Computed values

According to DFT (PBEsol), the (010) surface of Ca2Ni (Pnma) (7.9 Å film) has a work function of 2.8 eV.

According to r²SCAN+SOC, the (100) surface of Pt2GeSn (Pmmn) (7.9 Å film) has a work function of 4.8 eV.

At the DFT-LDA level, the MoPd₂(100) surface (Cmcm, no. 63) (4.1 Å film) shows a work function of 5.4 eV.

At the HSEsol level, the InAuNiSn(010) surface (C2/m, no. 12) (10.3 Å film) shows a work function of 4.6 eV.

At the DFT (PBEsol) level, the MgY₃Ir₃Zn₂(010) surface (Amm2, no. 38) (6.1 Å film) shows a work function of 3.2 eV.

According to DFT (r2SCAN), the discandium carbide(101̄0) surface (P3̄m1, no. 164) (11.4 Å film) has a work function of 2.9 eV.

According to DFT (r2SCAN), a thin film exposing the (101̄0) face of PrCd₂ (about 9 Å thick, with Li for the outermost Cd) has a work function of 3.4 eV.

At the HSE12 level, the YNiGa(010) surface (Pnma, no. 62) (6.4 Å film) shows a work function of 3.9 eV.

At the DFT (PBEsol) level, the TiRh₅Ga₄(101) surface (P4/mmm, no. 123) (11.5 Å film) shows a work function of 4.3 eV.

At the vdW-DF-cx level, a thin film exposing the (100) face of TaVMo (about 8 Å thick (on the ordered crystal's own axes), with Nb for the outermost V) shows a work function of 4.2 eV.

At the DFT (r2SCAN) level, the Pt₇Au₂(0001) surface (P3̄1m, no. 162) (13.7 Å film) shows a work function of 5.8 eV.

According to DFT (PBEsol), the TiIrZn₂(100) surface (P2₁/m, no. 11) (9.9 Å film) has a work function of 4.6 eV.

At the hybrid DFT (HSE06) level, the CaAu₂In(101̄0) surface (P6₃/mmc, no. 194) (8.1 Å film) shows a work function of 3.7 eV.

According to hybrid DFT (HSE06), the Ti₆CO₂(001) surface (Pnnm, no. 58) (13.3 Å film) has a work function of 3.0 eV.

At the DFT (PBEsol) level, the (001) surface of Ti2Sn (I4/mmm) (18.0 Å film) shows a work function of 3.7 eV.

According to hybrid DFT (HSE06), the (001) surface of PdPS (P213) (5.8 Å film) has a work function of 5.3 eV.

According to DFT (r2SCAN), the AgNiS₂(112̄0) surface (P6₃/mmc, no. 194) (8.3 Å film) has a work function of 5.2 eV.

At the DFT (r2SCAN) level, the PdNi₄(110) surface (I4/m, no. 87) (12.0 Å film) shows a work function of 4.4 eV.

According to hybrid DFT (HSE06), the CoPdP(100) surface (P4/nmm, no. 129) (3.6 Å film) has a work function of 4.9 eV.

At the DFT (PBEsol) level, the Sc₆Sb₅Te(010) surface (C2/m, no. 12) (12.3 Å film) shows a work function of 4.1 eV.

At the DFT (r2SCAN) level, the ordered Y₂Si₀.₅Ge₀.₅S(100) surface (I4̄m2, no. 119) (14.1 Å film) shows a work function of 3.7 eV.

According to DFT (r2SCAN), the (101) surface of Y8InSe4 (I4/m) (3.8 Å film) has a work function of 3.3 eV.

At the DFT (r2SCAN) level, the Fe₂Zr₃Si₄(010) surface (C2/m, no. 12) (5.8 Å film) shows a work function of 4.3 eV.

At the hybrid DFT (HSE06) level, the Nb₃WMo₈(001) surface (Immm, no. 71) (4.7 Å film) shows a work function of 3.7 eV.